## monoclinic Bi4 Pd1 Rh1 (P2/m, no. 10)
HSE06 hybrid DFT results
remark: doubtful: the cell and its end members may not have kept one structure
energy of mixing from Bi2Pd and Bi2Rh in the I4/mmm structure: -20.16 meV/atom

## tetragonal Mo2 Nb2 W1 (I4/mmm, no. 139)
PBEsol+SOC results
density of states within about 0.2 eV of the Fermi level: 0.539 states/eV per atom

## tetragonal tantalum monoxide (P4/nmm, no. 129)
WC results
density of states within about 0.2 eV of the Fermi level: 0.634 states/eV per atom
mean Fermi velocity: 3.846 10⁵ m/s

## SrInAlTe4 (P4/nbm)
PET-MAD-S 1.6 (machine-learned potential) results
bulk modulus: 25 GPa

## tetragonal Br1 I1 K4 O1 (I4mm, no. 107)
DFT (PBEsol) results
shear modulus (Hill average): 7.94 GPa
Young's modulus (Hill average): 20.40 GPa
elastic constant C11: 34.96 GPa
elastic constant C12: 5.95 GPa
elastic constant C13: 7.43 GPa

## D03 Fe3Ga
HSE06 hybrid DFT results
calculated band gap: 0.00 eV

## hexagonal Ag3 Cu1 (P63/mmc, no. 194)
HSE06 hybrid DFT results
calculated band gap: 0.00 eV

## tetragonal Ge1 Hf1 Zr1 (P4/nmm, no. 129)
DFT (PBEsol) results
elastic constant C33: 288.8 GPa
elastic constant C44: 71.24 GPa
Drude plasma energy (mean over directions): 3.985 eV
Drude plasma energy (in the basal plane): 4.104 eV
Drude plasma energy (along c): 3.736 eV
resistivity times mean free path, ρλ (mean over directions): 15.45 10⁻¹⁶ Ω m²

## trigonal Co2 Ge2 Ni1 (P3m1, no. 156)
HSE06 hybrid DFT results
calculated band gap: 0.00 eV

## monoclinic ordered Hf0.5Zr0.5GeO4 (Cm, no. 8), under 10 GPa pressure
DFT (PBEsol) results
remark: without LO-TO splitting
top optical phonon: 828 cm⁻¹

## tetragonal Al2 Se2 Te1 (I41md, no. 109), under 4 GPa pressure
r2SCAN meta-GGA results
change in volume: -11.20 %

## 2H-SnS2 (P-3m1), +1.2% shear strain between [0001] and [11-20]
HSE06+D3(BJ) results
calculated band gap: 2.33 eV
measured: unstrained SnS2 (CdI2 type, P-3m1): band gap = 2.22 eV (single crystal, 300 K, indirect, allowed transitions, optical absorption)